Calculated properties

Formula; Symmetry; Case; Theory; r2SCAN E_ads(H2O, molecular) [eV]
CoScSi3; Cmmm, no. 65; (131) surface; r²SCAN; -0.82
Ta2ScC3; Immm, no. 71; (010) surface; r²SCAN; -0.68